{"compound": "reaction Rh(chd)* → Rh(cyclo[CH2CHCHCHCHCH])* + H* on Rh(211)", "system": "chd: 1,3-cyclohexadiene", "method": "optB88-vdW//rev-vdW-DF2", "remark": "this method puts whole depositions too far uphill", "reaction energy at infinite separation of the adsorbed species [eV]": -0.35}
{"compound": "W(110) whose terrace holds 0.9 I atoms per nm²", "system": "etch step *WI2 + *I → WI3(g) (the W is an adatom, and takes I from the terrace), 1.13 nm² surface cell", "method": "r2SCAN+rVV10", "remark": "not checked against measurements; other bonds change too; the open-shell product is less sure", "reaction energy including product desorption [eV]": 7.91, "product desorption energy [eV]": 7.54}
{"compound": "reaction Ru(Me-amd)* + O* → Ru* + CH3NC(CH3)(O)NCH3* on Ru(10-11)", "system": "Me-amd: N,N'-dimethylacetamidinate", "method": "optB88-vdW//rev-vdW-DF2", "remark": "this method puts whole depositions too far uphill", "reaction energy at infinite separation of the adsorbed species [eV]": 0.83}
{"compound": "bare Mo(110)", "system": "reaction Mo-[C3H7Si]* + MoO2Cl2 → Mo-MoOCl2(O[C3H7Si])* at a full inhibitor layer of trichloro(propyl)silane (bound by Si(nPr)Cl3 → SiC3H7* + 3 Cl*; 2.0 per nm²), 1.54 nm² cell", "method": "r2SCAN+rVV10", "remark": "not checked against measurements", "reaction energy with the products still adsorbed, referenced to the separated reactants [eV]": -1.61}
{"compound": "a-Al2O3 with an OH site density of 7.2 sites/nm²", "system": "reaction [C6H13S]* + Mo(CO)6 → [C6H13S]Mo(CO)5* + CO at a full inhibitor layer of hexanethiol (bound by HexSH + OH* → C6H13S* + H2O; 4.5 per nm²), 1.11 nm² supercell", "method": "r2SCAN+rVV10", "remark": "not checked against measurements; one patch of a glass that a learned potential made; the slab has a lower form", "reaction energy with the products still adsorbed, referenced to the separated reactants [eV]": 1.20, "overall energy change of reaction from isolated reactants to isolated products [eV]": 1.21}
{"compound": "elementary step CH3C(CH)CH3* + * → CH3C(C)CH3* + H* on Ni(111)", "method": "r2SCAN+rVV10//rev-vdW-DF2", "remark": "not checked against measurements", "reaction energy at infinite separation of the adsorbed species [eV]": -0.32}
{"compound": "the reaction Ti(CH3)* → Ti* + CH3* on Si-terminated C49-TiSi2(021) (axes a < c < b)", "method": "rev-vdW-DF2", "remark": "this method puts whole depositions too far uphill", "reaction energy at infinite separation of the adsorbed species [eV]": -0.34}
{"compound": "elementary step CH2CC* + * → CHCC* + H* on Cu(111)", "method": "optB88-vdW//rev-vdW-DF2", "remark": "not checked against measurements", "reaction energy at infinite separation of the adsorbed species [eV]": 0.81}
{"compound": "amorphous sp²-bonded BN", "system": "reaction B-N + NH3 → B-NH2 + H-N of one molecule with one B-N bond, at one 1.48 Å bond picked for a low transition state, with the attacked B bonded to 3 N, and the leaving N to 3 B at angles of 102° and 143° to the bond", "method": "r2SCAN+rVV10", "remark": "this method missed its lab check on reaction energies; the glass is a bond-switching model; other bonds change too", "energy of reaction from the separated gas molecule and glass, negative when energetically favored [eV]": -2.57}
{"compound": "CaMgSi2O6 in non-crystalline form", "system": "reaction Si-O + H2O → Si-OH + H-O of one molecule with one Si-O bond, lowest value found among bonds of this type", "method": "r2SCAN+rVV10", "remark": "this method missed its lab check on reaction energies; a learned potential made the glass; the search is unsure in glasses with a metal", "energy of reaction from the separated gas molecule and glass, negative when energetically favored [eV]": -1.07}
{"compound": "amorphous SiO2 with 4.1 OH per nm²", "system": "reaction O-H* + HfCp(NMe2)3 → O-Hf(C5H5)(NMe2)2* + HNMe2 (HfCp(NMe2)3 = (cyclopentadienyl)tris(dimethylamido)hafnium) at a full inhibitor layer of butyltrihydroxysilane (bound by Si(nBu)(OH)3 + H* → SiC4H11O2* + H2O; 2.8 per nm²), 1.45 nm² cell", "method": "optB88-vdW//r2SCAN+rVV10", "remark": "not checked against measurements; one patch of a glass that a learned potential made; the slab has a lower form", "reaction energy with the products still adsorbed, referenced to the separated reactants [eV]": -0.19}
{"compound": "otherwise clean Si0.5Ge0.5(001)-(2×1) coherently strained to Si (−2.0% strain)", "system": "reaction Ge2H5* → GeH2* + GeH3* (decomposition of an adsorbed fragment; the group's GeH3 moves to a surface Si atom that is two bonds from its site, and its Ge atom bonds to a surface Si atom that is bonded to its site) at the two atoms of one dimer (Si-Ge2H5 and Si-H), 2.36 nm² surface cell", "method": "r2SCAN+rVV10", "remark": "not checked against measurements; one random arrangement of the alloy", "ΔE_rxn, product at the best site found [eV]": -0.56}
{"compound": "a-HfO2 with an OH site density of 6.7 sites/nm²", "system": "reaction O-H* + Hf(NMe2)4 → O-Hf(NMe2)3* + HNMe2 (Hf(NMe2)4 = tetrakis(dimethylamido)hafnium) at a full inhibitor layer of hexafluoroacetylacetone (enol) (bound by Hhfac + OH* → C5HO2F6* + H2O; 2.5 per nm²), 1.19 nm² supercell", "method": "r2SCAN+rVV10", "remark": "not checked against measurements; a surface atom is drawn up, over an unknown barrier; one patch of a glass that a learned potential made", "reaction energy with the products still adsorbed, referenced to the separated reactants [eV]": 0.62, "overall energy change of reaction from isolated reactants to isolated products [eV]": 0.49}
{"compound": "reaction CHC(O)O* + O* → CC(O)O* + OH* on the Ir(211) surface", "method": "optB88-vdW//rev-vdW-DF2", "remark": "not checked against measurements", "reaction energy at infinite separation of the adsorbed species [eV]": -0.14}
{"compound": "the reaction Ti(cyclo[CCHCHCHCHCH])* → Ti* + cyclo[CCHCHCHCHCH]* on Al-terminated Al3Ti(110)", "method": "r2SCAN+rVV10//rev-vdW-DF2", "remark": "this method puts whole depositions too far uphill; may include the slab's own magnetism", "reaction energy at infinite separation of the adsorbed species [eV]": 1.59}
{"compound": "Si(111) with one H on each top Si atom", "system": "etch step (*Si)SiF3 → *SiF + SiF2(g) (SiF2 leaving; once the site has reacted with 2 HF), 1.15 nm² surface cell", "method": "RPBE//r2SCAN+rVV10", "remark": "r2SCAN+rVV10 missed its lab check on desorption", "reaction energy including product desorption [eV]": 1.24, "product desorption energy [eV]": -0.15}
{"compound": "dissociation of adsorbed B2 into 2 B adatoms on the Si-terminated NiSi2(111) surface", "method": "optB88-vdW//rev-vdW-DF2", "remark": "not checked against measurements", "reaction energy at infinite separation of the adsorbed species [eV]": 1.03}
{"compound": "Al0.25Ga0.75N(0001) surface with spectator H adatoms away from the reaction site", "system": "reaction Mg(C5H5)2(g) + NH2* → NH(MgC5H5)* + C5H6(g) (exchange with a surface group; the two bonds swap partners) at a surface Ga atom, 75% H coverage of the top-layer atoms, H bonded to a neighbouring Ga, lateral cell area 1.04 nm²", "method": "r2SCAN+rVV10", "remark": "not checked against measurements; one random arrangement of the alloy; the surface rearranged as it relaxed", "reaction energy after desorption of the gaseous product, relative to the separated reactants [eV]": 0.21, "energy of reaction from isolated reactants to adsorbed products, before any product desorbs [eV]": -0.30, "desorption energy of the gaseous product [eV]": 0.52}
{"compound": "organosilicate glass (SiCOH) with one methyl group to three Si (modelled as Si30C10O55H30)", "system": "reaction Si-CH3 + H2O → Si-OH + CH4 of one molecule with one Si-CH3 bond, at one 1.83 Å bond picked for a low product, with the attacked Si bonded to 3 O and 1 C, and the leaving C to 3 H and 1 Si at angles of 109°, 112° and 113° to the bond", "method": "r2SCAN on r2SCAN+rVV10 geometries", "remark": "the same calculation in r2SCAN+rVV10 missed its lab check on reaction energies; the glass is a bond-switching model", "ΔEr (free gas + empty glass → reacted glass + free gaseous byproduct, < 0 if favorable) [eV]": -1.52}